First-principles data

a shorted capacitor of wurtzite AlN (0001) between Pt(111) electrodes (8 cation planes thick, fcc Pt strained to fit the film, abrupt single-domain model, with 2/3 N added for each outermost cation at its top interface, polarized toward the top interface, planes counted from the interface that the polarization points away from) was studied in r2SCAN+rVV10 (remark: not checked against measurements; an electrode reconstructed), where its out-of-plane polar cation-anion offset in cation plane 7 equals 0.58 Å and its out-of-plane polar cation-anion offset in cation plane 8 equals 0.59 Å.

a polar tetragonal (P4mm) PbZr0.5Ti0.5O3(001) slab between the (001) faces of two short-circuited silver electrodes (16 cation planes thick, ending in (Zr,Ti)O2 below and PbO above, ordered alloy, fcc Ag strained to fit the film, single domain, polarized toward the top interface, planes counted from the interface that the polarization points away from) was studied in r2SCAN+rVV10 (remark: not checked against measurements), where its out-of-plane polar cation-anion offset in cation plane 7 equals 0.34 Å, its out-of-plane polar cation-anion offset in cation plane 8 equals 0.45 Å, its out-of-plane polar cation-anion offset in cation plane 9 equals 0.33 Å, its out-of-plane polar cation-anion offset in cation plane 10 equals 0.45 Å, its out-of-plane polar cation-anion offset in cation plane 11 equals 0.33 Å and its out-of-plane polar cation-anion offset in cation plane 12 equals 0.45 Å.

Within r2SCAN+rVV10, a shorted capacitor of wurtzite GaN (0001) between Nb(110) electrodes (8 cation planes thick, bcc Nb strained to fit the film, single domain, planes counted from the interface that the polarization points away from) (remark: not checked against measurements; an electrode reconstructed; an interface reacted) is found to have an out-of-plane polar cation-anion offset in cation plane 7 of 0.67 Å and an out-of-plane polar cation-anion offset in cation plane 8 of -1.18 Å.

a polar tetragonal (P4mm) PbZr0.5Ti0.5O3(001) slab between the (001) faces of two short-circuited copper electrodes (16 cation planes thick, ending in (Zr,Ti)O2 below and PbO above, ordered alloy, fcc Cu strained to fit the film, single domain, polarized away from the top interface, planes counted from the interface that the polarization points away from) was studied in r2SCAN+rVV10 (remark: not checked against measurements; an interface reacted), where its out-of-plane polar cation-anion offset in cation plane 7 equals 0.46 Å, its out-of-plane polar cation-anion offset in cation plane 8 equals 0.34 Å, its out-of-plane polar cation-anion offset in cation plane 9 equals 0.46 Å, its out-of-plane polar cation-anion offset in cation plane 10 equals 0.34 Å, its out-of-plane polar cation-anion offset in cation plane 11 equals 0.46 Å and its out-of-plane polar cation-anion offset in cation plane 12 equals 0.34 Å.

a shorted capacitor of wurtzite AlN (0001) between TaC(110) electrodes (8 cation planes thick, rock-salt TaC strained to fit the film, abrupt single-domain model, planes counted from the interface that the polarization points away from) was studied in r2SCAN+rVV10 (remark: not checked against measurements; an electrode reconstructed), where its out-of-plane polar cation-anion offset in cation plane 7 equals 0.59 Å and its out-of-plane polar cation-anion offset in cation plane 8 equals 0.62 Å.